First-principles data

bare Cu(111), reaction [C4H9S]* + SiH3(NSi2H6) → NSi2H6* + [C4H9S]SiH3 at a full inhibitor layer of butanethiol (bound by BuSH → C4H9S* + ½ H2; 6.1 per nm²), 1.48 nm² cell, gas at 10 Pa by transition-state theory on r²SCAN+rVV10 (remark: not checked against measurements; a surface atom is drawn up, over an unknown barrier; from a constrained structure, not a true saddle; with estimated vibrations) → log₁₀ of the Arrhenius prefactor for the surface reaction starting from the adsorbed state, in s⁻¹, at 250 °C 10.0, log10(k/s⁻¹) from the adsorbed state at 250 °C -36.1
clean W(110) surface, reaction [C4H9S]* + ZrCp(NMe2)3 → NMe2* + [C4H9S]Zr(C5H5)(NMe2)2 (ZrCp(NMe2)3 = (cyclopentadienyl)tris(dimethylamido)zirconium) at a full inhibitor layer of butanethiol (bound by BuSH → C4H9S* + ½ H2; 6.1 per nm²), less one molecule per cell,, in-plane cell area 1.48 nm², pressure of the gas 10 Pa by transition-state theory on r²SCAN+rVV10 (remark: not checked against measurements; from a constrained structure, not a true saddle; the reference layer relaxed to a lower form; with estimated vibrations) → log₁₀ of the Arrhenius prefactor for the surface reaction starting from the adsorbed state, in s⁻¹, at 250 °C 8.0, log10(k/s⁻¹) from the adsorbed state at 250 °C -51.3
amorphous HfO2 with 6.7 OH per nm², reaction O-[C6H15Si]* + HfCl4 → O-HfCl3* + [C6H15Si]Cl at a full inhibitor layer of butyl(dimethylamino)dimethylsilane (bound by SiMe2(nBu)(NMe2) + H* → SiC6H15* + C2H7N; 2.5 per nm²), 1.19 nm² cell, gas at 10 Pa by transition-state theory on r²SCAN+rVV10 (remark: not checked against measurements; one patch of a glass that a learned potential made; with estimated vibrations) → log₁₀ of the Arrhenius prefactor for the surface reaction starting from the adsorbed state, in s⁻¹, at 250 °C 10.5, log10(k/s⁻¹) from the adsorbed state at 250 °C -8.0